## CdZn4S2Te3 (Cm, #8), (010) surface plane, 6.2 Å thick film
optPBE-vdW results
remark: doubtful: it includes the strain energy of another functional's geometry
surface energy: 0.40 J/m²